{"formula": "monoclinic InPS4", "sg": "C2, monoclinic", "case": "As-on-S substitution (site 1 of 2), doped with 12.5% arsenic and biaxially strained by +0.75% in the (100) plane", "xc": "GGA-PBEsol", "total spin moment m_s of the cell [μ_B]": 1, "max. atomic spin moment m_s [μ_B]": 0.272}
{"formula": "trigonal ordered W0.5Mo0.5S0.5Se1.5", "sg": "P3m1, trigonal", "case": "Cl-on-Se substitution (site 2 of 3), sublattice concentration 1/12", "xc": "LDA", "remark": "doubtful", "total spin moment m_s of the cell [μ_B]": 0.000, "max. atomic spin moment m_s [μ_B]": 0.000}
{"formula": "BAs", "case": "Ge-on-B substitution in a sheet, sublattice concentration 1/16", "xc": "HSEsol", "total spin moment m_s of the cell [μ_B]": 1, "max. atomic spin moment m_s [μ_B]": 0.130}
{"formula": "trigonal MoVS2Te2", "sg": "P3m1, trigonal", "case": "neutral vacancy on the Te sublattice (next to 3 Mo), 24-atom host supercell", "xc": "HSE06", "total spin moment m_s of the cell [μ_B]": 4.004, "max. atomic spin moment m_s [μ_B]": 1.071}
{"formula": "CdZn2O3", "sg": "P3m1", "case": "neutral Zn vacancy (site 3 of 4), 36-atom cell", "xc": "GGA-PBEsol", "remark": "doubtful: the moment doesn't fit the electron count, so bands are partly filled on this k-mesh", "total spin moment m_s of the cell [μ_B]": 1.758, "max. atomic spin moment m_s [μ_B]": 0.273}
{"formula": "tetragonal ordered Sc0.5Al0.5YN2", "sg": "P-42m, tetragonal", "case": "neutral vacancy on the Sc sublattice, 32-atom host supercell", "xc": "GGA-PBE", "total spin moment m_s of the cell [μ_B]": 2.958, "max. atomic spin moment m_s [μ_B]": 0.576}
{"formula": "monoclinic ordered Mg0.5Zn0.5WO4", "sg": "P2, monoclinic", "case": "neutral vacancy on the O sublattice (site 3 of 4), 24-atom host supercell", "xc": "LDA+U", "remark": "doubtful", "total spin moment m_s of the cell [μ_B]": 0.175, "max. atomic spin moment m_s [μ_B]": 0.284}
{"formula": "WMoS2Te2", "sg": "P3m1", "case": "neutral Mo-on-Te antisite (next to 3 Mo), 24-atom cell", "xc": "GGA-PBE", "total spin moment m_s of the cell [μ_B]": 2, "max. atomic spin moment m_s [μ_B]": 1.948}
{"formula": "tetragonal BVS4", "sg": "I-4, tetragonal", "case": "Ti-on-vanadium substitution, sublattice concentration 1/5", "xc": "GGA-PBEsol", "remark": "doubtful: the moment doesn't fit the electron count, so bands are partly filled on this k-mesh", "total spin moment m_s of the cell [μ_B]": 0.779, "max. atomic spin moment m_s [μ_B]": 0.038}
{"formula": "AlB5N3P3", "sg": "Cm", "case": "neutral N vacancy (site 2 of 3), 36-atom cell", "xc": "PBEsol+D3", "remark": "doubtful: the moment doesn't fit the electron count, so bands are partly filled on this k-mesh", "total spin moment m_s of the cell [μ_B]": 0.830, "max. atomic spin moment m_s [μ_B]": 0.144}
{"formula": "monoclinic ordered Si2.5Ge0.5N4", "sg": "Pm, monoclinic", "case": "neutral vacancy on the Si sublattice (site 2 of 5), 28-atom host supercell", "xc": "r²SCAN", "total spin moment m_s of the cell [μ_B]": 4}
{"formula": "cubic Tl2SiF6", "sg": "Fm-3m, cubic", "case": "neutral vacancy on the Tl sublattice, 36-atom host supercell", "xc": "LDA+U", "total spin moment m_s of the cell [μ_B]": 0.967, "max. atomic spin moment m_s [μ_B]": 0.424}
{"formula": "scheelite-type CaSeO4", "case": "N-on-O substitution, sublattice concentration 1/16", "xc": "GGA-PBE", "total spin moment m_s of the cell [μ_B]": 1, "max. atomic spin moment m_s [μ_B]": 0.893}
{"formula": "CdSnO3", "sg": "C2/m", "case": "neutral Sn vacancy, 30-atom cell", "xc": "rSCAN", "total spin moment m_s of the cell [μ_B]": 4, "max. atomic spin moment m_s [μ_B]": 0.877}
{"formula": "hexagonal ordered W0.25Mo0.75S2", "sg": "P-6m2, hexagonal", "case": "neutral native W interstitial, 48-atom host supercell", "xc": "GGA-PBEsol", "remark": "doubtful: the moment doesn't fit the electron count, so bands are partly filled on this k-mesh", "total spin moment m_s of the cell [μ_B]": 1.5, "max. atomic spin moment m_s [μ_B]": 1.513}
{"formula": "K3NbO8", "sg": "I-42m", "case": "neutral K vacancy (8-fold site), 24-atom cell", "xc": "r²SCAN", "total spin moment m_s of the cell [μ_B]": 0.999, "max. atomic spin moment m_s [μ_B]": 0.108}